Within PBEsol, the band of the Mo-Cl stretch of Cl bonded to Mo (mixed with the skeletal bend at Mo bonded to Cl and three O; one mode per cell) at the reacting site after the step O-SiMe3* + MoO2Cl2 → O-MoO2Cl* + SiMe3Cl (earlier: SiMe3(NMe2) binds at O-H and loses NMe2 as HNMe2) on α-cristobalite SiO2(101) with a single-silanol density of 4.9 nm⁻² (lateral cell size 1.6 nm²) (remark: not checked against measurements; the product may have lower forms; less sure, as it couples to atoms that were held) is found to have an infrared intensity (per cell, field normal to the surface) of 29 km/mol.

Within HSE06 on r2SCAN geometries, an O atom (bonded to 1 Ga and 3 Zn at 1.89 to 2.10 Å) in amorphous Ga-Zn oxide (Ga:Zn = 1:5) (defect-free, quenched sample 7) (remark: such values missed their lab check; a learned potential made the glass) is found to have a quadrupole coupling C_Q of ¹⁷O of -1.73 MHz.